G0W0@r2SCAN predicts that rhombohedral TiVO3 (titanium vanadium oxide) (space group No. 148) (start: r²SCAN) has a G0W0 quasiparticle band gap (r2SCAN starting point) of 0.89 eV, a spin-conserving E_g^dir (G0W0/r²SCAN) of 1.11 eV, a CBM spin splitting (G0W0, r²SCAN starting point) of 0.00 eV and a VBM spin splitting from G0W0 with an r2SCAN starting point of 0.00 eV.
r2SCAN+U+rVV10 predicts that alpha-vanadyl sulfate (remark: the magnetic order is undecided) has a magnetic moment of 0.14 Bohr magnetons per atom.
Boltzmann equation in r2SCAN gives HfSnO4 (space group P-421m) a wave-like tunneling fraction of the lattice thermal conductivity at room temperature from the Boltzmann transport equation with r2SCAN of 1.36 %, a κ_L,max/κ_L,min at room temperature (r2SCAN, BTE) of 1.36, a lowest principal lattice thermal conductivity at room temperature from the phonon Boltzmann equation with r2SCAN force constants of 18.73 W/mK, an average relative linewidth ⟨Γ/ω⟩ at room temperature from the r2SCAN phonon Boltzmann equation of 1.15 % and an orientationally averaged κ_lat at room temperature from r2SCAN of 21.0 W/mK.
DFT-r2SCAN predicts that the (331) surface of ScZrPd6 (space group Fm-3m) has a γ_surf of 2.00 J/m2.
DFT-r2SCAN predicts that orthorhombic LiC6 (lithium carbide) (space group No. 65) has a computed E_gap of 0.00 eV. Measurements on LiC6 (P6/mmm) find a band gap of 0 eV (a metal, no gap).
GW (G0W0@r2SCAN) predicts that orthorhombic LiSi2As3 (space group No. 36) (start: r²SCAN) has a computed E_gap of 1.94 eV.
r2SCAN+U predicts that cubic Pb2MgMoO6 (lead magnesium molybdenum oxide) (space group No. 225) has a bulk elastic modulus of 146 GPa.
DFT-r2SCAN gives hexagonal Li2PtIn intermetallic (space group No. 194) a modulus of elasticity in shear of 17 GPa and an elastic modulus (E) of 46 GPa.
r2SCAN+rVV10 gives hexagonal Ga3AsS3 (space group No. 186) a bulk elastic modulus of 53 GPa.
Boltzmann equation in PET-OMat, on a structure that the potential relaxed and DFT didn't predicts that rhombohedral GdYO3 (gadolinium yttrium oxide) (space group No. 148) (temperature: 300) has a fractional contribution of the wave-like channel to κ_ph at room temperature from the BTE using a machine-learning potential (MLP) of 4.27 %, a four-phonon scattering fraction for heat-carrying phonons at room temperature (BTE, MLIP) of 3.3 %, a Λ at κ_cum/κ_L = 0.5 (MLP-based phonon BTE, 300 K) of 76.0 nm, a κ_lat (a axis, 300 K, MLIP-BTE) of 7.97 W/mK, a κ_ph,b (300 K, MLIP + BTE) of 7.97 W/mK and a c-axis phonon thermal conductivity κ_ph at room temperature (Boltzmann transport equation, MLFF) of 7.30 W/mK.
r2SCAN+rVV10 predicts that the (01-18) surface of BiMgSe2 (space group R-3m) (remark: perhaps lowered by a distortion) has a γ_surf of 0.19 J/m2.
G0W0 with the Wannier-Mott model (from r2SCAN) predicts that zincblende boron phosphide (remark: estimated for the indirect exciton, with the direct one at 4.49 eV, and with the binding by the Wannier-Mott model) has a computed G0W0+BSE optical gap of 2.12 eV. In experiments on it, the band gap is 2.0 eV (adamantine, 300 K).
DFT-r2SCAN gives monoclinic RbNb3Se3 (rubidium niobium selenide) (space group No. 11) a ΔH_f of -0.95 eV atom⁻¹.
r2SCANh predicts that tetragonal CrGeRuO6 (space group No. 102) has a magnetic moment of 0.00 Bohr magnetons per atom.
DFT-r2SCAN gives the (130) surface of MnGeO4 (space group Cmmm) (remark: may be polar) a γ_surf of 1.36 J/m2.
derived from HSE06 and from r2SCAN's bands fitted to HSE06's (with spin-orbit coupling) predicts that ilmenite-type ZnGeO3 (space group R-3) (temperature: 300, bands: hse06, carriers: electrons, doping: 19) has a computed E_g (with SOC) of 4.42 eV.
r2SCAN+rVV10 predicts that tetragonal ordered BeSe0.5S0.5 (space group No. 115) has a cell volume per atom of 15.7 Å³/atom.
DFT-r2SCAN predicts that rhombohedral ordered Ga1.5Al0.5O3 (space group No. 148) has a LTC in the direction of easiest heat flow at room temperature from the phonon Boltzmann equation at the r2SCAN level of 14.73 W/mK.
DFT-r2SCAN gives hexagonal CaTh2Ni2 intermetallic (space group No. 187) a highest Γ-point phonon frequency without LO–TO splitting of 273 cm^-1, a frequency of the lowest-lying optical mode of 42 cm^-1 and a frequency of Ca vibrating in phase with its periodic images of 85 cm^-1.
DFT-r2SCAN predicts that Si26C27P (space group F-43m) has a crystallographic density D_x of 3.25 g/cc, an energy relative to the most stable decomposition products of 19 meV atom⁻¹, a cohesion energy of 6.39 eV atom⁻¹ and a D(E_F) of 0.05 per eV per atom.
DFT-r2SCAN gives orthorhombic Co5B16 (cobalt boride) (space group No. 51) a crystallographic density D_x of 5.17 g/cc, an energy relative to the most stable decomposition products of 30 meV atom⁻¹, a cohesion energy of 5.95 eV atom⁻¹ and a D(E_F) of 0.20 per eV per atom.
DFT-r2SCAN gives the (112) face of tetragonal Li3PS4 (lithium thiophosphate) (space group No. 121) a γ_surf of 0.42 J/m2.
DFT-r2SCAN predicts that tetragonal NaSr4Al2B8O18Cl3 (space group No. 102) has a crystallographic density D_x of 3.25 g/cc, an energy relative to the most stable decomposition products of 21 meV atom⁻¹ and a cohesion energy of 6.22 eV atom⁻¹.
r2SCAN+rVV10 predicts that rhombohedral Li2Sr5Ca10Si4S18 (space group No. 166) has a ΔH_f of -2.06 eV atom⁻¹.